Q: What does DFT (r2SCAN) give for the Si_i^{0} defect in 6R-CaSi2 (24-atom cell)?
A: The maximum host-atom displacement is 2.085 Å.

Task: estimate the DFT (PBE) result for the O_i^{0} defect in Ge3Si3N8 (C2, no. 5) (28-atom cell).
Answer: maximum host-atom displacement 0.537 Å

Q: What does DFT (PBEsol) give for a neutral B interstitial in IrCu (R-3m) (32-atom cell)?
A: The maximum host-atom displacement is 0.393 Å.

Q: What does DFT (PBE) give for a neutral C interstitial in Nb2AlC MAX phase (P63/mmc) (32-atom cell)?
A: The maximum host-atom displacement is 0.179 Å.

Task: estimate the DFT (r2SCAN) result for the H_i^{0} defect in ZnSnN2 (R3m, no. 160) (28-atom cell).
Answer: maximum host-atom displacement 0.645 Å

Q: What does DFT (r2SCAN) give for the Cu_i^{0} defect in Si4C3Ge (Amm2, no. 38) (32-atom cell)?
A: The maximum host-atom displacement is 0.901 Å.

Task: estimate the DFT (PBE) result for a neutral N vacancy in InAlN2 (I-42d) (32-atom cell).
Answer: maximum host-atom displacement 0.226 Å

Task: estimate the DFT (r2SCAN) result for the N_i^{0} defect in L12 ScAl3 (32-atom cell).
Answer: maximum host-atom displacement 0.122 Å

Task: estimate the rev-vdW-DF2 result for the Li_i^{0} defect in CdCl2-type NiI2 (R-3m, no. 166) (24-atom cell).
Answer: maximum host-atom displacement 0.155 Å

Q: What does DFT (PBE) give for the Vac_O^{0} defect (site 2 of 2) in HfZrGe2O8 (I-4, no. 82) (24-atom cell)?
A: The maximum host-atom displacement is 0.320 Å.

Q: What does DFT (r2SCAN) give for the Vac_O^{0} defect (site 5 of 6) in Zr3HfO8 (Pmm2, no. 25) (24-atom cell)?
A: The maximum host-atom displacement is 0.093 Å.

Task: estimate the DFT (LDA) result for the O_i^{0} defect in In3Sb (Pm-3m, no. 221) (32-atom cell).
Answer: maximum host-atom displacement 0.083 Å

Q: What does DFT (PBEsol) give for the C_i^{0} defect in CrAsBr (R3m, no. 160) (24-atom cell)?
A: The maximum host-atom displacement is 0.498 Å.

Task: estimate the DFT (PBEsol) result for the O_i^{0} defect in MgZnO2 (R3m, no. 160) (28-atom cell).
Answer: maximum host-atom displacement 0.741 Å

Q: What does DFT (PBEsol) give for the P_i^{0} defect in zinc blende InP (32-atom cell)?
A: The maximum host-atom displacement is 0.893 Å.

Task: estimate the DFT (r2SCAN) result for the H_i^{0} defect in K6Si2O7 (P2_1/c, no. 14) (30-atom cell).
Answer: maximum host-atom displacement 0.220 Å

Q: What does PBE+D3(BJ) give for the O_i^{0} defect in TaSe2 (P6_3/mmc, no. 194) (24-atom cell)?
A: The maximum host-atom displacement is 0.549 Å.

Task: estimate the DFT (PBE) result for the H_i^{0} defect in Ta2VC3 (P-3m1, no. 164) (24-atom cell).
Answer: maximum host-atom displacement 0.191 Å

Task: estimate the DFT (r2SCAN) result for the Zr_i^{0} defect in Hf3ZrO8 (P-4m2, no. 115) (48-atom cell).
Answer: maximum host-atom displacement 0.207 Å

Task: estimate the DFT (PBE) result for the H_i^{0} defect in In4GaP2Sb3 (Cm, no. 8) (30-atom cell).
Answer: maximum host-atom displacement 0.830 Å

Q: What does PBE+D3(BJ) give for the O_i^{0} defect in NbWSe3Te (P3m1, no. 156) (24-atom cell)?
A: The maximum host-atom displacement is 1.091 Å.

Q: What does DFT (PBE) give for the H_i^{0} defect in BaSrTi2O6 (P4/mmm, no. 123) (30-atom cell)?
A: The maximum host-atom displacement is 0.680 Å.

Task: estimate the DFT (PBEsol) result for the H_i^{0} defect in Se (P3_121, no. 152) (27-atom cell).
Answer: maximum host-atom displacement 0.391 Å

Task: estimate the DFT (PBE) result for the Hf_i^{0} defect in HfTiSi2 (P2_1/m, no. 11) (32-atom cell).
Answer: maximum host-atom displacement 2.979 Å